DFT results

[HSE06 ΔSCF on r²SCAN geometries] wurtzite GaN [P63mc], Sc on Ga's site next to Sc on Ga's site, charge 0, atom: Sc with 4 N at 2.05 to 2.07 Å, part of the defect (remark: such values missed their lab check, which had only other elements): Sc 2p XPS chemical shift vs. Sc on the Ga site (q = 0) = -0.04 eV
[r²SCAN ΔSCF] monoclinic ZrO2 [P21/c], Sc(Zr)-V(O) associate, charge +1, on the O site with 3 Zr at 2.05 to 2.16 Å, atom: Sc with 6 O at 2.06 to 2.25 Å, part of the defect (remark: such values missed their lab check, which had only other elements): Sc 2p XPS chemical shift vs. Sc on the Zr site (q = -1) = 0.40 eV, initial-state component of the Sc 2p XPS chemical shift, referenced to scandium substituting for zirconium in the -1 charge state = 0.43 eV, final-state contribution to the Sc 2p core-level shift relative to Sc on the Zr site in charge state -1 = -0.03 eV
[HSE06 ΔSCF on r²SCAN geometries] C-type Sc2O3, F(O)-F(O) associate, charge 0, atom: Sc with 4 O at 2.06 to 2.19 Å and 2 F at 2.06 to 2.66 Å, 2.0 Å from the defect (remark: such values missed their lab check, which had only other elements): Sc 2p binding energy shift with respect to the corresponding site in the pristine bulk = -1.44 eV, Sc 2p BE shift referenced to the mean over Sc sites in the pristine host = -1.47 eV
[PBEsol ΔSCF on r²SCAN geometries] ordered Hf0.5Zr0.5O2 [Pc], Sc(Hf)-W(Hf) associate, polar orthorhombic phase, Hf and Zr in alternate (001) planes, charge +1, atom: Sc with 7 O at 2.05 to 2.38 Å, part of the defect (remark: such values missed their lab check, which had only other elements): Sc 2p XPS chemical shift vs. Sc on the Hf site (q = -1) = 0.37 eV